Computed values

W2VTa [F-43m] by DFT-r2SCAN -> magnetization M 0.0 Bohr magnetons per atom